[HSE06] CsTl2Br2Cl (I4/mmm): calculated band gap = 3.53 eV
[r2SCAN] PdHf₆C₄ (Cmcm, No. 63): calculated band gap = 0.00 eV
[r²SCAN+U+rVV10] ZrCu₂RbCl₈ (P1̄, No. 2): calculated band gap = 0.49 eV
[HSE06] CsCaVO4 (P21/m): calculated band gap = 5.64 eV
[HSE06] SnPt₃La₂Ge₄ (P4̄m2, No. 115): calculated band gap = 0.00 eV
[HSE06] ZnK₂SbH (P2₁/m, No. 11): calculated band gap = 2.37 eV
[HSE06] Ti₂S₃ (R3̄c, No. 167): calculated band gap = 0.00 eV
[r2SCAN] AuPtSr₃ (Cmmm, No. 65): calculated band gap = 0.00 eV
[r²SCAN+U] Ni2O(SO4) (I41/amd): calculated band gap = 2.95 eV
[HSE06] K2CdF4 (Pbam): calculated band gap = 6.21 eV
[r2SCAN] Pa₂MnCaO₈ (Cmmm, No. 65): calculated band gap = 1.98 eV
[HSE06] C₂H₂F₃NO (P2₁2₁2₁, No. 19): calculated band gap = 6.77 eV
[HSE06] LiCdPO4 (Pnma): calculated band gap = 5.22 eV
[HSE06] SrRaN₄ (C2, No. 5): calculated band gap = 0.52 eV
[HSE06] CoCrGe (Pnma, No. 62): calculated band gap = 0.00 eV
[HSE06] C2H4N2O4 (P-1): calculated band gap = 5.64 eV
[HSE06] AlBiO₃ (P4mm, No. 99): calculated band gap = 2.95 eV
[HSE06] PtPdNi₂Ge₂ (P4mm, No. 99): calculated band gap = 0.00 eV
[r²SCAN+rVV10] PdH₂I₄ (P1̄, No. 2): calculated band gap = 0.82 eV
[HSE06] PuCs₂O₄ (I4/mmm, No. 139): calculated band gap = 2.53 eV
[HSE06] Cd₄Te₄O₁₄ (P1̄, No. 2): calculated band gap = 3.60 eV
[r2SCAN] PtRh₆Ru (P4/mmm, No. 123): calculated band gap = 0.00 eV
[HSE06] KN₂SO₂F₅ (P2₁/m, No. 11): calculated band gap = 5.49 eV
[HSE06] Fe₃P₂O₁₁H₃ (Pbcn, No. 60): calculated band gap = 3.51 eV